{"formula": "cubic WO₃", "sg": "Pm3̄m", "case": "biaxial ε_∥ = +1%, (001) plane", "xc": "PBEsol", "remark": "without LO-TO splitting", "maximum zone-center phonon frequency (no LO-TO splitting) [cm-1]": 560}
{"formula": "hexagonal Mn₂AlAs₃", "sg": "P6̄m2", "xc": "PBEsol", "lattice parameter along the a axis [angstrom]": 3.750, "c [angstrom]": 8.141, "density [g/cm3]": 6.058, "avg. NN distance r_NN [angstrom]": 2.518, "shortest Mn–neighbor distance in the first coordination shell [angstrom]": 2.479, "d_max from Mn to its first coordination shell [angstrom]": 2.761}
{"formula": "ordered Zr₀.₅Ti₀.₅S₃", "case": "nanosheet", "xc": "PBEsol", "remark": "doubtful", "ionization energy [eV]": 5.7}
{"formula": "tetragonal SnCoPF", "sg": "P4/mmm", "xc": "CHGNet 0.3.0 (machine-learned potential)", "atomic volume [Å³/atom]": 17}
{"formula": "monoclinic Mn₂IrCu", "sg": "C2/m", "case": "lattice parameters set to Mn₂IrPd values", "xc": "r2SCAN+rVV10", "DOS near E_F (about ±0.4 eV) [states/eV per atom]": 0.645, "largest atomic spin magnetic moment [μ_B]": 3.686}
{"formula": "monoclinic Zn₃Bi₂S₂Cl₈", "sg": "C2/m", "xc": "PBE+D3(BJ)", "calculated band gap [eV]": 2.6}
{"formula": "tetragonal ordered Sr₀.₅Ca₀.₅SnO₃", "sg": "I4̄2m", "xc": "PBEsol", "calculated minimum direct band gap [eV]": 1.716}
{"formula": "tetragonal MnNiAgAl", "sg": "P4mm", "xc": "PBE", "DOS near E_F (about ±0.2 eV) [states/eV per atom]": 0.540, "average Fermi velocity [10⁵ m/s]": 3.883, "spin polarization around the Fermi energy [%]": -26.01, "largest atomic spin magnetic moment [μ_B]": 2.963}